Calculated properties

DFT (PBE) run on GeSi₇ in I4̄2m, constrained to the SnSi₇ lattice finished: C13 = 34.92 GPa, C33 = 125.9 GPa, C44 = 67.56 GPa, Poisson's ratio (Hill) = 0.158, polycrystalline longitudinal sound velocity = 7.488 km/s, transverse acoustic velocity vT in polycrystalline form = 4.772 km/s
DFT (PBE) run on NbVO₄ in Cmmm finished: volume = 11.2 A^3/atom
rev-vdW-DF2 run on Sn₂Mo₂SSe₇ in P3m1 finished: ΔHf = -0.31 eV atom⁻¹
DFT-LDA run on Zr₂TiMoS₈ in P2/m, constrained to the Zr₂TiMoSe₈ lattice finished: magnetic moment per atom = 0.00 Bohr magnetons per atom
DFT-LDA run on Pd₃Ni₃GeSi₂ in Pm, uniaxial strain ε = +1.5% along [100] finished: average DOS within approximately ±0.2 eV of the Fermi level = 0.248 states/eV per atom
DFT-LDA run on WC-type NbN in P-6m2, -0.5% uniaxial strain along [0001] (remark: without LO-TO splitting) finished: maximum zone-center phonon frequency (no LO-TO splitting) = 568 cm⁻¹
PET-OMat-S+D3(BJ) (machine-learned potential) run on HgBi₂TiO₆ in P4mm finished: volume = 15.3 A^3/atom
rev-vdW-DF2 run on InAlSeTe in P3m1 finished: volume = 30.5 A^3/atom